DFT results

According to RPBE//rev-vdW-DF2, the dissociation of adsorbed SiH3Cl into adsorbed SiH2Cl and H on the Si-terminated C54-TiSi2(111) surface precovered with 3.7 N(CH3)2/nm² (lateral cell area: 1.36 nm²) (remark: not checked against measurements; an adsorbed state may be short-lived; it may split as it lands; the layer rearranges into a higher form than its reference, and a lower one may exist) has a reaction energy E_rxn, non-interacting separate adsorbates of 0.16 eV. According to transition-state theory on r2SCAN+rVV10, the etch step (*O)SiF3 + HCl(g) + H2O(g) → *OH + H2O(g) + SiClF3(g) (HCl breaking the last Si-O back bond, with H2O as the proton's relay; once the site has reacted with 2 HF) on OH-terminated a-SiO2, 4.1 OH/nm² (initial Si site coordination: 3 F at 1.56/1.57/1.57 Å + 1 O at 1.60 Å, A_cell = 1.45 nm²) (remark: this method missed its lab check on barriers; one patch of a glass that a learned potential made; one site of one small amorphous model; the products lie above the transition state; the surface is metastable, as it has a lower form) has a log10(k/s⁻¹) from the adsorbed state at 25 °C of -5.4, a log10(k/s⁻¹) from the adsorbed state at 250 °C of 2.0 and a log10(k/s⁻¹) from the adsorbed state at 600 °C of 5.9. According to r2SCAN ΔSCF on r2SCAN+rVV10 geometries, an O atom (bonded to C and Hf, and to Ru of the surface; one of 3 alike) of intact adsorbed Hf(OtBu)4 on bare (0001)-oriented ruthenium surface (adsorbate coverage of 0.63 per nm²) (remark: its lab check passed, but had no case like this) has an O 1s binding energy (referenced to the Fermi level, calibrated to one measured line) of 530.89 eV. At the r2SCAN meta-GGA level, Na in an interstitial position in hexagonal ZrB2 [P6/mmm, no. 191] shows a QTAIM atomic charge q(Na) of 0.67 e, a magnetic moment on the Na atom of 0 μB, a relaxation volume of 16.5 Å³, a shortest Na-B interatomic distance of 2.07 angstrom and a shortest Na-Zr interatomic distance of 2.15 angstrom. At the HSE06 hybrid DFT level, C on O's site with added H near the interface of amorphous HfO2 on amorphous InGaZnO4 (3.7 Å into the amorphous InGaZnO4 from interface 2) (remark: one site in one model) shows a net spin moment, q = +3 of 0.00 μB. At the HSE06 hybrid DFT level, Os on Ti's site in tetragonal SrTiO3 [I4/mcm] (charge +2, spin 1, about C1 symmetry, nucleus: O with 1 Os at 1.88 Å, 1 Ti at 2.12 Å and 2 Sr at 2.71 to 2.79 Å, 1.88 Å from the atom with the most spin, mean of 2 alike) (remark: some of the distortion may be the host's own; the sign means little, as η is near 1) shows a ¹⁷O quadrupole coupling constant of -2.99 MHz and a quadrupolar asymmetry parameter ηQ of 0.97. According to r2SCAN meta-GGA, Cl diffusion along the Σ11 (113)[1-10] symmetric tilt grain boundary in bcc Mo (remark: this method missed its lab check) has a ΔE_sub of Cl relative to the most stable Cl state there of 0.45 eV and an energy difference between the Cl interstitial or interstitialcy and the most stable state of Cl there of 0.00 eV. At the r2SCAN meta-GGA level, an O atom (bonded to 4 Zn; 3.22 Å from the defect) at interstitial H (charge -1; as a hydroxyl; nearest metals Zn at 2.4 Å, Ga at 2.4 Å, Zn at 2.5 Å, Zn at 2.6 Å and Ga at 2.6 Å) in amorphous In-Ga-Zn oxide (In:Ga:Zn = 1:3:6) (remark: not checked against measurements; a learned potential made the glass; metals trap two of the electrons, and in HSE06 such forms are almost never as stable as charge +1; includes a lasting rearrangement of the glass; without the cell's charged background, about 0.2 eV higher per unit of positive charge; with the core hole its sign may differ) shows an initial-state chemical shift of the O 1s binding energy from its mean in the defect-free film of -0.21 eV and an initial-state O 1s core-level binding energy shift relative to the same atom in the defect-free structure of -0.67 eV. According to r2SCAN+rVV10, a freestanding anatase-phase (I41/amd) TiO2 nanosheet with (101) faces and 6 cation layers (p(2×1), clean surfaces, 2 substitutional N at O sites with 1 O vacancy per 39 Å² cell, dopants in the second cation layer from the surface) (remark: not checked against measurements) has a ⟨N_cat⟩ of N of 3, a mean N–ligand bond length of 1.875 angstrom, an average q_Bader(N) of -1.36 e, a smallest nitrogen–nitrogen spacing of 2.52 angstrom, a shortest N–V_O distance of 2.23 angstrom and a mean bond-vector change far from the dopant atoms of 0.01 angstrom. According to r2SCAN meta-GGA, a Zn atom (with a share of the trapped electrons; neighbours O at 1.97, 1.98 and 2.09 Å; nearest metal Zn at 2.59 Å; 1.48 Å from the defect) at an O vacancy with one H 2.3 Å away (charge -1; as H on metal; the missing O was bonded to 1 In and 4 Zn; the metals nearest to the vacant site are Zn at 1.5 Å, Zn at 1.7 Å, Zn at 2.0 Å, Zn at 2.4 Å and In at 2.4 Å) in non-crystalline In-Zn oxide of metal composition In:Zn = 1:5 (remark: not checked against measurements; a learned potential made the glass; it may ionize in a larger cell; metals trap two of the electrons, and in HSE06 such forms are almost never as stable as charge +1; without the cell's charged background, about 0.2 eV higher per unit of positive charge; with the core hole its sign may differ) has an initial-state chemical shift of the Zn 1s binding energy from its mean in the defect-free film of 1.02 eV and an initial-state Zn 1s core-level binding energy shift relative to the same atom in the defect-free structure of 0.76 eV. According to transition-state theory with Eckart tunneling on r2SCAN-D4//ωB97X-D3(BJ), Rh(CH2CHCH2)(CO) + CH3OH → RhH(CH2CHCH2)(CH3O)(CO) (gas phase, oxidative addition) (remark: the same calculation in ωB97M-V missed its lab check on rates; may be far slower at low pressure) has a log10 of the bimolecular rate constant in cm³/(molecule·s) at 100 °C (high-pressure limit) of -16.0, a log10 of the bimolecular rate constant in cm³/(molecule·s) at 200 °C (high-pressure limit) of -15.7, a log10 of the bimolecular rate constant in cm³/(molecule·s) at 300 °C (high-pressure limit) of -15.5 and a log10 of the bimolecular rate constant in cm³/(molecule·s) at 400 °C (high-pressure limit) of -15.3. According to ωB97M-V with measured sublimation enthalpies and rev-vdW-DF2's formation energy of the solid, the reaction Cu(hfac)(cod)(g) + 3/2 [AlCl3]2(g) + 7/2 H2(g) → CuAl2(s) + Al(hfac)Cl2(g) + cod(g) + 7 HCl(g) (cod: 1,5-cyclooctadiene, hfac: hexafluoroacetylacetonate) (remark: this method missed its lab check) has a ΔH_rxn(298 K) of 6.79 eV.